{"compound": "LiFeScS3", "space_group": "P6_322, #182", "method": "r²SCAN", "calculated E_g^dir [eV]": 0.74}